Within the study of doping limits (r2SCAN, against HSE06's band edges), In2SnS [#122] is found to have a p-type doping limit above the valence-band top of 0.09 eV.
Within the study of doping limits (r2SCAN, against HSE06's band edges), In2SiO5 [P-1] is found to have a p-type doping limit above the valence-band top of 1.26 eV and a n-type doping limit below the conduction-band bottom of -0.85 eV.
SnGe5Si2 [I-4] was studied in the study of doping limits (r2SCAN, against HSE06's band edges), where its p-type doping limit above the valence-band top equals -1.45 eV and its n-type doping limit below the conduction-band bottom equals -0.55 eV.
YSiTe3 [#148] was studied in the study of doping limits (r2SCAN+rVV10, against HSE06's band edges), where its p-type doping limit above the valence-band top equals 0.28 eV and its n-type doping limit below the conduction-band bottom equals -0.38 eV.
Within the study of doping limits (r2SCAN, against HSE06's band edges), 2H-AgAlO2 is found to have a p-type doping limit above the valence-band top of -0.63 eV and a n-type doping limit below the conduction-band bottom of 0.55 eV.
ZnHfN2 [P3m1] was studied in the study of doping limits (r2SCAN, against HSE06's band edges), where its p-type doping limit above the valence-band top equals 1.22 eV and its n-type doping limit below the conduction-band bottom equals 1.11 eV.
K3VS4 [#62] was studied in the study of doping limits (r2SCAN+rVV10, against HSE06's band edges), where its p-type doping limit above the valence-band top equals -0.23 eV and its n-type doping limit below the conduction-band bottom equals -0.58 eV.
Within the study of doping limits (r2SCAN, against HSE06's band edges), sulvanite Cu3TaTe4 is found to have a p-type doping limit above the valence-band top of -0.40 eV and a n-type doping limit below the conduction-band bottom of 0.29 eV.
Within the study of doping limits (r2SCAN, against HSE06's band edges), Cu3Mg2In3Si4S16 [P-4] is found to have a p-type doping limit above the valence-band top of 0.77 eV, a n-type doping limit below the conduction-band bottom of 1.11 eV and a lower doping limit of 0.77 eV.
zinc-blende CdSe [F-43m] was studied in the study of doping limits (r2SCAN+rVV10, against HSE06's band edges), where its p-type doping limit above the valence-band top equals -0.19 eV and its n-type doping limit below the conduction-band bottom equals -0.88 eV.
BaZnO2 [#152] was studied in the study of doping limits (r2SCAN, against HSE06's band edges), where its p-type doping limit above the valence-band top equals 0.46 eV.
Within the study of doping limits (r2SCAN, against HSE06's band edges), SiC [P42/mnm] is found to have a p-type doping limit above the valence-band top of -0.71 eV and a n-type doping limit below the conduction-band bottom of -1.12 eV.
ordered ZrSe0.25S1.75 [#156] was studied in the study of doping limits (r2SCAN+rVV10, against HSE06's band edges), where its p-type doping limit above the valence-band top equals 0.63 eV and its n-type doping limit below the conduction-band bottom equals -0.80 eV.
NaCa5GeAsO2 [#51] was studied in the study of doping limits (r2SCAN, against HSE06's band edges), where its p-type doping limit above the valence-band top equals -0.08 eV and its n-type doping limit below the conduction-band bottom equals 0.45 eV.
Within the study of doping limits (r2SCAN, against HSE06's band edges), KNaCu2Se2 [P-3m1] is found to have a p-type doping limit above the valence-band top of -1.20 eV and a n-type doping limit below the conduction-band bottom of 0.97 eV.
La4O5Te [#164] was studied in the study of doping limits (r2SCAN, against HSE06's band edges), where its p-type doping limit above the valence-band top equals -0.60 eV and its n-type doping limit below the conduction-band bottom equals -0.03 eV.